Calculated properties

r2SCAN meta-GGA predicts that rhombohedral B9C2N9 (R3m, rhombohedral) has an E_form of -1.1 eV per atom. r2SCAN+rVV10 predicts that tetragonal CuHgBeAlTe4 (I-4, tetragonal) has an E_form of -0.3 eV per atom. r2SCAN+rVV10 gives tetragonal ZnBe3Te4 (I-42m, tetragonal) an E_form of -0.5 eV per atom. r2SCAN meta-GGA gives cubic La2BeGeO6 (Fm-3m, cubic) an E_form of -3.0 eV per atom. r2SCAN meta-GGA gives orthorhombic La3Al4 (Cmcm, orthorhombic) an E_form of -0.4 eV per atom. r2SCAN meta-GGA gives orthorhombic Ac2AlP3 (Pnma, orthorhombic) an E_form of -1.4 eV per atom. r2SCAN+rVV10 gives tetragonal SrTiO3 an E_form of -3.5 eV per atom. As measured, SrTiO3 (Pm-3m) has a formation enthalpy of -1672.4 kJ/mol (298 K). r2SCAN meta-GGA predicts that K2Li4Au3 (I4/mmm) has an E_form of -0.3 eV per atom. r2SCAN+rVV10 predicts that SnS (P21/m) has an E_form of -0.5 eV per atom. When SnS (Pnma) is measured, the formation enthalpy is -100 kJ/mol (298 K). r2SCAN meta-GGA predicts that CaAg2ZrO4 (P2/c) has an E_form of -2.3 eV per atom. r2SCAN meta-GGA predicts that hexagonal Tl2Nb3HS6 (P63/mcm, hexagonal) has an E_form of -1.0 eV per atom. r2SCAN+rVV10 gives rhombohedral HgBe3Br6 (R-3, rhombohedral) an E_form of -1.0 eV per atom.